Calculated properties

| Compound | Symmetry | Case | Functional | (+/0) level relative to the valence band maximum [eV] | Acceptor ionization energy (0/−) [eV] | (−/2−) level relative to the valence band maximum [eV] |
|---|---|---|---|---|---|---|
| C | Fd-3m | Al on C's site next to Al on C's site | r2SCAN meta-GGA | 0.22 | 3.35 | 4.03 |